When ScGaO3 in R3c (on the lattice of ScAlO3) is calculated with PBEsol, the nearest-neighbor distance averaged over all atoms is 1.913 Å and the mean distance between the gallium site and the 6 closest atoms is 1.955 Å.
When ScY2AlO6 in R3 (cell parameters taken from ScIn2AlO6) is calculated with PBE, the nearest-neighbor distance averaged over all atoms is 1.993 Å and the mean distance between the yttrium site and the 6 closest atoms is 2.259 Å.
We ran PBEsol on IrRhCo2 in Cm (+2% uniaxial strain along [010], other dimensions held) and found that its nearest-neighbor distance averaged over all atoms is 2.537 Å, its shortest bond length from Rh to its first coordination sphere is 2.542 Å and its largest Rh–ligand distance in the first coordination shell is 2.675 Å.
When hafnium(IV) sulfide in Fd-3m ((111)-plane biaxial strain: +2%, cell clamped out of plane) is calculated with PBE, the nearest-neighbor distance averaged over all atoms is 2.565 Å, the shortest bond length from S to its first coordination sphere is 2.562 Å and the largest S–ligand distance in the first coordination shell is 2.575 Å.
We ran PBE+D3(BJ) on CoSnH3 in Cmcm (+3% axial strain along [001] at fixed cross-section) and found that its nearest-neighbor distance averaged over all atoms is 1.480 Å, its shortest bond length from Co to its first coordination sphere is 1.592 Å and its largest Co–ligand distance in the first coordination shell is 1.626 Å.
When In3Al4As3Sb4 in R3m (cell parameters taken from In3Ga4As3Sb4) is calculated with PBE, the nearest-neighbor distance averaged over all atoms is 2.631 Å and the mean distance between the aluminum site and the 4 closest atoms is 2.653 Å.
When 2H-indium monoarsenide ((0001)-plane biaxial strain: +2%, cell clamped out of plane) is calculated with PBEsol, the nearest-neighbor distance averaged over all atoms is 2.665 Å, the shortest bond length from As to its first coordination sphere is 2.665 Å and the largest As–ligand distance in the first coordination shell is 2.673 Å.
When zirconium(IV) iodide in P2/c (+2.4% axial strain along [100] at fixed cross-section) is calculated with PBE+D3(BJ), the nearest-neighbor distance averaged over all atoms is 2.782 Å, the shortest bond length from Zr to its first coordination sphere is 2.716 Å and the largest Zr–ligand distance in the first coordination shell is 3.032 Å.